Within HSEsol, MgZnTeSe (Cc) is found to have a calculated bandgap energy of 2.7 eV. Within r2SCAN+U+rVV10, CuFeCl6 (R3) is found to have a heat of formation of -0.8 eV per atom.